According to r2SCAN+D3(BJ), BaSr4N2O2 [No. 12] has a formation enthalpy of -1.5 eV/atom.
At the GGA-PBEsol level, Al2In2N2PAs [Cm] shows a formation enthalpy of -0.2 eV/atom.
According to SCAN+rVV10, TaSnS3Te [No. 156] has a formation enthalpy of -0.6 eV/atom.
According to r2SCAN+D3(BJ)-ATM, K3RbCdAs2 [No. 160] has a formation enthalpy of -0.5 eV/atom.